Computed values

Compound, Symmetry, System, Method, Remark, Result, experimental value
ScPt2Ni, I4/mmm, -, GGA-PBEsol, -, ρ_calc 13.97 g/cm³; avg. NN distance rNN 2.739 Å; cell length a 3.913 Å; lattice parameter c 7.665 Å; mean distance between the scandium site and the 12 closest atoms 2.748 Å, -
TaRe3S5Te3, Pm, -, r2SCAN+D3(BJ), -, ρ_calc 8.572 g/cm³; avg. NN distance rNN 2.466 Å; cell length a 5.770 Å; lattice parameter b 3.236 Å; lattice parameter c 13.34 Å; angle between the a and c axes of the conventional cell 93.68 deg, -
ZrTe2, P63mc, -, r2SCAN+D3(BJ), -, ρ_calc 6.087 g/cm³; avg. NN distance rNN 2.903 Å; cell length a 3.987 Å; lattice parameter c 13.73 Å; mean distance between the zirconium site and the 6 closest atoms 2.904 Å, ZrTe2 (P-3m1): density 6.38 g/cm³
TaTiCo6, Pmm2, -, r²SCAN, doubtful, ρ_calc 10.02 g/cm³; avg. NN distance rNN 2.423 Å; cell length a 4.173 Å; lattice parameter b 4.938 Å; lattice parameter c 4.685 Å; mean distance between the titanium site and the 12 closest atoms 2.606 Å, -
PH3, Ama2, -, rev-vdW-DF2, -, ρ_calc 1.016 g/cm³; avg. NN distance rNN 1.432 Å; mean distance between the phosphorus site and the 3 closest atoms 1.432 Å, PH3 (phase not stated): density 0.896 g/cm³ (103 K)
Pd4Co5Ni, P-6m2, -, GGA-PBEsol, -, ρ_calc 10.53 g/cm³; avg. NN distance rNN 2.489 Å; cell length a 2.613 Å; lattice parameter c 20.77 Å; mean distance between the palladium site and the 12 closest atoms 2.660 Å, -
Cd3Mg2S4Se, Imm2, -, r²SCAN, -, ρ_calc 4.951 g/cm³; avg. NN distance rNN 2.664 Å; cell length a 3.822 Å; lattice parameter b 5.424 Å; lattice parameter c 19.19 Å; mean distance between the magnesium site and the 6 closest atoms 2.682 Å, -
TlSiTe3, C2/m, -, r2SCAN+D3(BJ), -, ρ_calc 6.317 g/cm³; avg. NN distance rNN 2.587 Å; cell length a 7.175 Å; lattice parameter b 12.40 Å; lattice parameter c 7.662 Å; angle between the a and c axes of the conventional cell 108.4 deg, -
Ti2I5Br, Cm, -, r2SCAN+rVV10, -, ρ_calc 4.787 g/cm³; avg. NN distance rNN 2.707 Å; cell length a 6.964 Å; lattice parameter b 12.02 Å; lattice parameter c 7.084 Å; angle between the a and c axes of the conventional cell 108.6 deg, -
PdCoPt2, P4/mmm, -, GGA-PBEsol, -, ρ_calc 16.58 g/cm³; avg. NN distance rNN 2.696 Å; cell length a 3.825 Å; lattice parameter c 3.802 Å; mean distance between the palladium site and the 12 closest atoms 2.699 Å, -
A15 V3Ir, -, "biaxial ε∥ = -1.2%, (110) plane", r²SCAN, -, ρ_calc 10.76 g/cm³; avg. NN distance rNN 2.434 Å; shortest V–neighbor distance in the first coordination shell 2.352 Å; maximum first-shell bond length around vanadium 2.931 Å; lattice strain perpendicular to the (110) planes 0.999 %, -
Cs2YBiS4, P2/m, -, r²SCAN, -, ρ_calc 4.790 g/cm³; avg. NN distance rNN 2.969 Å; cell length a 7.201 Å; lattice parameter b 4.133 Å; lattice parameter c 8.400 Å; angle between the a and c axes of the conventional cell 106.4 deg, -
Ga4Se3S2, C2/m, -, r²SCAN, -, ρ_calc 5.274 g/cm³; avg. NN distance rNN 2.509 Å; cell length a 12.52 Å; lattice parameter b 3.690 Å; lattice parameter c 9.169 Å; angle between the a and c axes of the conventional cell 120.4 deg, -
Zn4Be3S6Se, R3m, -, r²SCAN, -, ρ_calc 3.735 g/cm³; avg. NN distance rNN 2.217 Å; cell length a 3.687 Å; lattice parameter c 63.45 Å; mean distance between the zinc site and the 4 closest atoms 2.302 Å, -
MgS, P3m1, -, r²SCAN, -, ρ_calc 2.072 g/cm³; avg. NN distance rNN 2.447 Å; cell length a 4.001 Å; lattice parameter c 65.14 Å; mean distance between the magnesium site and the 4 closest atoms 2.448 Å, "MgS (NaCl type, Fm-3m): density 2.66 g/cm³"
BaAl2SnO6, P4/mmm, -, r²SCAN, -, ρ_calc 6.322 g/cm³; avg. NN distance rNN 2.005 Å; cell length a 3.801 Å; lattice parameter c 7.379 Å; mean distance between the tin site and the 12 closest atoms 2.552 Å, -
IrCu3, C2/m, -, r²SCAN, -, ρ_calc 12.84 g/cm³; avg. NN distance rNN 2.569 Å; cell length a 8.658 Å; lattice parameter b 2.619 Å; lattice parameter c 4.460 Å; angle between the a and c axes of the conventional cell 101.7 deg, -
K2HgSnS4, C2, -, r²SCAN, -, ρ_calc 3.898 g/cm³; avg. NN distance rNN 2.595 Å; cell length a 10.09 Å; lattice parameter b 8.321 Å; lattice parameter c 7.154 Å; angle between the a and c axes of the conventional cell 131.8 deg, -
MgCu5Sn, P4/mmm, -, r²SCAN, -, ρ_calc 7.421 g/cm³; avg. NN distance rNN 2.561 Å; cell length a 3.583 Å; lattice parameter c 8.031 Å; mean radius of the first coordination shell around the copper site 2.621 Å, -
K2LaSbTe3S, Pm, -, r²SCAN, -, ρ_calc 4.382 g/cm³; avg. NN distance rNN 3.023 Å; cell length a 7.977 Å; lattice parameter b 4.454 Å; lattice parameter c 8.484 Å; angle between the a and c axes of the conventional cell 108.6 deg, -
tetragonal SrHfO3, I4/mcm, -, GGA-PBEsol, -, ρ_calc 7.763 g/cm³; avg. NN distance rNN 2.170 Å; cell length a 5.708 Å; lattice parameter c 8.250 Å; mean distance between the hafnium site and the 6 closest atoms 2.065 Å, "SrHfO3 (orthorhombic perovskite, Pnma): density 7.6 g/cm³"
RbKP6, I422, -, GGA-PBEsol, -, ρ_calc 2.106 g/cm³; avg. NN distance rNN 2.347 Å; cell length a 7.536 Å; lattice parameter c 8.619 Å; mean radius of the first coordination shell around the phosphorus site 1.964 Å, -
Pt2In, P63/mmc, -, r²SCAN, -, ρ_calc 16.53 g/cm³; avg. NN distance rNN 2.695 Å; cell length a 4.547 Å; lattice parameter c 5.667 Å; mean radius of the first coordination shell around the platinum site 2.916 Å, -
Au2PbGa2, P63/mmc, -, r²SCAN, -, ρ_calc 11.38 g/cm³; avg. NN distance rNN 2.660 Å; cell length a 4.380 Å; lattice parameter c 13.01 Å; mean distance between the gold site and the 8 closest atoms 2.823 Å, -